AM05 run on Mn3Ni2 [P4/mmm], (110) surface, 7.8 Å film (remark: doubtful) finished: spin polarisation near the Fermi level = -30.33 %
HSE06 hybrid DFT run on tetragonal FeRhCu2 (100) [I-4m2], 3.7 Å slab (remark: doubtful) finished: spin polarisation near the Fermi level = -2.22 %
OFR2 run on tetragonal CrRu5Si4 [P4/mmm] (remark: not the ground state; doubtful) finished: spin polarisation near the Fermi level = 50.37 %
vdW-DF-cx run on orthorhombic NbRuCoAg [Pmmm], Pt-for-Ru substitution, with 25% platinum (remark: doubtful: the average over energy may be far from the value at the Fermi level itself, and can even change the other way) finished: spin polarisation near the Fermi level = -18.59 %
r²SCAN+rVV10 run on cubic Ni2As [Fm-3m], Fe-for-Ni substitution, 1 in every 16 substituted (remark: doubtful) finished: spin polarisation near the Fermi level = -2.22 %, net spin moment of the cell = 4.368 μB
r2SCAN meta-GGA run on tetragonal KNa2CrO4 [I-42m] finished: spin polarisation near the Fermi level = 99.93 %, largest spin moment on one atom = 0.817 μB
r²SCAN+D3(BJ)-ATM run on tetragonal Mg4Sc3Ag [P4/mmm], Ti-for-Sc substitution (14-fold site), 1 in every 12 substituted finished: spin polarisation near the Fermi level = 6.07 %, net spin moment of the cell = 1.419 μB, largest spin moment on one atom = 1.594 μB
DFT (PBEsol) run on tetragonal Ba3Fe2SnO9 [P4/mmm], neutral Ba vacancy (site 1 of 2), supercell size: 30 atoms (remark: doubtful) finished: spin polarisation near the Fermi level = -5.43 %, net spin moment of the cell = 14.2 μB
r2SCAN meta-GGA run on V6Ni7 [R-3m], neutral Ni vacancy (6-fold site), 52-atom cell (remark: doubtful: the cells may be in different spin or electronic states, so their differences needn't come from the stated change) finished: spin polarisation near the Fermi level = 11.24 %, net spin moment of the cell = 16.35 μB
HSE06 hybrid DFT run on orthorhombic CaIrO3 [Cmcm] finished: spin polarisation near the Fermi level = -100 %
r2SCAN meta-GGA run on tetragonal Ti5RhPd4 [P4/mmm], vanadium-for-Ti substitution (site 1 of 3), 1 in every 20 substituted (remark: doubtful) finished: spin polarisation near the Fermi level = 2.80 %, net spin moment of the cell = 1.668 μB
r2SCAN meta-GGA run on W3MoC4, (100) film, about 7 Å thick ({11-20} on the underlying hexagonal axes), with Cr for the outermost Mo (remark: doubtful) finished: spin polarisation near the Fermi level = -11.25 %, largest spin moment on one atom = 1.944 μB
r2SCAN meta-GGA run on MnPdTe4, thin (010)-oriented layer, t_film ≈ 8 Å, surface ∥ parent {11-20}_hex, Cd replacing the outermost Mn (remark: doubtful) finished: spin polarisation near the Fermi level = 7.69 %
r2SCAN meta-GGA run on cubic FeNi2O4 [Fd-3m] finished: spin polarisation near the Fermi level = 98.34 %, largest spin moment on one atom = 3.939 μB
r2SCAN meta-GGA run on Sr5IrSnN2 [P4/mmm] (remark: not the ground state) finished: spin polarisation near the Fermi level = 2.08 %, largest spin moment on one atom = 0.794 μB
r2SCAN meta-GGA run on orthorhombic Ca2CoNiN2 [Pmmm], Os-for-Co substitution, 1 in every 4 substituted finished: spin polarisation near the Fermi level = -29.87 %, largest spin moment on one atom = 1.827 μB
r2SCAN meta-GGA run on tetragonal CrIr (110) [P4/mmm], 13.1 Å slab (remark: doubtful: the run may have ended in a false, metastable or unconverged electronic or spin state) finished: spin polarisation near the Fermi level = 27.39 %, largest spin moment on one atom = 3.179 μB
DFT-LDA run on Co2Cu5 [R-3m], (11-20) surface, 5.0 Å film (remark: doubtful) finished: spin polarisation near the Fermi level = -43.68 %
r2SCAN meta-GGA run on K2RuF6 [P-3m1], neutral O interstitial, 27-atom cell finished: spin polarisation near the Fermi level = -43.92 %, net spin moment of the cell = 5.329 μB, largest spin moment on one atom = 1.466 μB
DFT (PBEsol) run on MnCuFe8Pd4Ni2 [I4/mmm] finished: spin polarisation near the Fermi level = -20.03 %, energy of mixing from MnFe4Pd2Ni and CuFe4Pd2Ni in the P4/mmm structure = -8.715 meV/atom
DFT (PBEsol) run on tetragonal Sr3Fe2O7 [I4/mmm], C-for-O substitution (site 1 of 3), 1 in every 28 substituted (remark: doubtful) finished: spin polarisation near the Fermi level = -33.04 %
r2SCAN meta-GGA run on hexagonal UFe3B2 [P6/mmm], neutral U vacancy, supercell size: 36 atoms (remark: doubtful) finished: spin polarisation near the Fermi level = -44.98 %, net spin moment of the cell = 1.968 μB, largest spin moment on one atom = 1.993 μB
HSE06 hybrid DFT run on FeRh2Al8, thin (001)-oriented layer, ~11 Å thick, indexed on the ordered crystal's axes (remark: not the ground state; doubtful) finished: spin polarisation near the Fermi level = 4.70 %
HSE06 hybrid DFT run on Sr2Ni3, (100) film, about 8 Å thick, with Ba for the outermost Sr finished: spin polarisation near the Fermi level = -14.41 %, largest spin moment on one atom = 0.736 μB